With r²SCAN, we obtain for an O atom (bonded to 1 In, 1 Ga and 1 Zn; to 2 In, 1 Ga and 1 Zn without the defect; 1.89 Å from the defect) at interstitial H (charge -1; as a hydroxyl; nearest metals In at 2.4 Å, Ga at 2.5 Å, In at 2.5 Å, In at 2.6 Å and Zn at 2.7 Å) in amorphous In-Ga-Zn-O (In:Ga:Zn = 4:1:1) (remark: not checked against measurements; a learned potential made the glass; it may ionize in a larger cell; metals trap two of the electrons, and in HSE06 such forms are almost never as stable as charge +1; includes a lasting rearrangement of the glass; without the cell's charged background, about 0.2 eV higher per unit of positive charge; with the core hole its sign may differ) an initial-state oxygen 1s core-electron binding energy minus its mean value in the film without defects of 0.04 eV and an initial-state chemical shift of the O 1s XPS binding energy from the same atom's defect-free value of -0.03 eV.
With r²SCAN, we obtain for an O atom (bonded to 1 In, 1 Ga and 1 Zn; 4.00 Å from the defect) at an O vacancy with one H 2.6 Å away (charge -1; as H on metal; the missing O was bonded to 2 In and 2 Zn; the metals nearest to the vacant site are Zn at 1.6 Å, In at 1.9 Å, In at 2.1 Å, Zn at 2.5 Å and Zn at 3.5 Å) in amorphous In-Ga-Zn-O (In:Ga:Zn = 2:1:1) (remark: not checked against measurements; a learned potential made the glass; metals trap two of the electrons, and in HSE06 such forms are almost never as stable as charge +1; without the cell's charged background, about 0.2 eV higher per unit of positive charge; with the core hole its sign may differ) an initial-state oxygen 1s core-electron binding energy minus its mean value in the film without defects of -0.67 eV and an initial-state chemical shift of the O 1s XPS binding energy from the same atom's defect-free value of -0.19 eV.
Calculations on the reaction GeH4(g) → GeH3* + H* (dissociative adsorption; GeH3 goes to the In atom and H to the P atom) at the two atoms of one dimer (bare In and bare P) on InP(001)-2×4 mixed-dimer surface, clean (2.77 nm² cell) with r²SCAN+rVV10 yield a TS bond length of the new Ge-In bond of 2.90 Å, a TS bond length of the new H-P bond of 1.78 Å, a saddle-point distance R(Ge···H) of the bond broken in the reaction of 1.87 Å and a transition-state ν_imag (lower bound) of 877 cm-1.
Calculations on a freestanding (101)-oriented HfO₂ thin film 8 cation layers thick, cut from the ferroelectric orthorhombic Pca2_1 phase (polar axis c, with 5 H2O taken up on each face per 36 Å² cell) with r²SCAN+rVV10 (remark: not checked against measurements) yield a percent change in the distance between cation planes 1 and 2 with respect to the bulk (counting from the positively polarized surface) of -8.1 %, a percent change in the distance between cation planes 2 and 3 with respect to the bulk (counting from the positively polarized surface) of 2.4 %, a percent change in the distance between cation planes 3 and 4 with respect to the bulk (counting from the positively polarized surface) of 1.6 %, a percent change in the distance between cation planes 4 and 5 with respect to the bulk (counting from the positively polarized surface) of 1.1 %, a percent change in the distance between cation planes 5 and 6 with respect to the bulk (counting from the positively polarized surface) of 1.3 % and a percent change in the distance between cation planes 6 and 7 with respect to the bulk (counting from the positively polarized surface) of 0.8 %.
With r²SCAN, we obtain for an O3≡Ge• dangling bond near the GeO₂/Ge(111) interface (5.9 Å into the amorphous GeO2 from interface 2) (remark: one site in one model; the same calculation in HSE06 missed its lab check) an E(0/-1) − EV, with EV of Ge of 0.22 eV.
Calculations on a freestanding 0.98 nm (0001) film of tantalum heminitride [#164] (6 atomic layers, both faces Ta-terminated and cut 1.26 Å above the next N layer) with RPBE on rescaled r²SCAN geometries (remark: not checked against measurements) yield an excess energy with respect to bulk at 0 K of 0.487 eV per atom and an effective surface energy γ_eff at 0 K (excess energy per nominal area) of 2.80 J m-2.
Calculations on the reaction Ir(cyclo[CH₂CHCHCHCHCH])(EtCp)* → Ir(EtCp)* + cyclo[CH₂CHCHCHCHCH]* on Ir(100) with optB88-vdW//rev-vdW-DF2 (remark: the same calculation in rev-vdW-DF2 missed its lab check; an adsorbate's ring lies on the surface, and has nearly left its metal) yield an activation energy (Ea) relative to the adsorbed reactant state of 0.87 eV.
Calculations on the reaction SiCl3CH2CHCH2* → SiCl2CH2CHCH2* + Cl* on Co/Si-terminated CoSi2(110) with optB88-vdW//rev-vdW-DF2 (remark: the same calculation in rev-vdW-DF2 missed its lab check) yield an activation energy (Ea) relative to the adsorbed reactant state of 0.58 eV and a transition-state energy relative to the gas-phase reactant of -0.90 eV.
With HSE06 on r²SCAN geometries, we obtain for an O atom (bonded to 3 In; 1.80 Å from the defect) at an O vacancy holding two H (charge +2; as one H on metal and a hydroxyl; the missing O was bonded to 2 In and 2 Ga; nearest metals Ga at 1.9 Å, In at 2.2 Å, In at 2.3 Å, Ga at 3.3 Å and Ga at 3.5 Å) in amorphous In-Ga-O with In:Ga = 2:1 (remark: such values missed their lab check; a learned potential made the glass) a C_Q(¹⁷O) of 4.44 MHz.
Calculations on a Ga atom (bonded to 5 O; 3.01 Å from the defect) at interstitial H (charge -1; as a hydroxyl; nearest metals Zn at 2.5 Å, Ga at 2.6 Å, Ga at 2.6 Å, Zn at 2.7 Å and Zn at 2.9 Å) in amorphous Ga-Zn-O with Ga:Zn = 1:1 with r²SCAN (remark: such values missed their lab check; a learned potential made the glass; metals trap two of the electrons) yield a ⁷¹Ga quadrupolar coupling constant C_Q of 18.7 MHz and an electric field gradient asymmetry parameter of 0.41.
Calculations on WS2 [P63/mmc] (2H polytype, in tension along [2-1-10], other stresses relaxed) with r²SCAN+rVV10 yield a gap between the layers (at 12.5% tensile strain) of 3.080 Å and a gap between the layers (at 15% tensile strain) of 3.072 Å.
Calculations on the Si-vacancy pair (Si_Al–V_N) in aluminium nitride (charge -3, spin 1/2, about Cs symmetry, nucleus: Si with 3 Al at 2.32 to 2.35 Å and 2 N at 2.65 to 2.66 Å, part of the defect and with the most spin) with HSE06 (remark: the isotropic part lacks core polarization) yield a ²⁹Si isotropic hf coupling (Axx + Ayy + Azz)/3 of -901 MHz and an axial component b of the ²⁹Si hyperfine tensor (A∥ = a + 2b) of -30.1 MHz.